DFT results

Q: What does N12 give for Mg₂ZnC₃N₆ [C2/m] (at a pressure of 16 GPa) (remark: without LO-TO splitting)?
A: The top zone-centre optical mode is 2298 1/cm.

Q: What does Hartree-Fock give for trizinc divanadate [P1̄] (at a pressure of 10 GPa) (remark: without LO-TO splitting)?
A: The top zone-centre optical mode is 1054 1/cm.

Task: estimate the HSE06 result for CuFe₂IO₆ [R3] (remark: without LO-TO splitting).
Answer: top zone-centre optical mode 714 1/cm

Q: What does BEEF-vdW give for ZrPtSn [F-43m] (-1.5% uniaxial strain along [001]) (remark: without LO-TO splitting)?
A: The top zone-centre optical mode is 188 1/cm.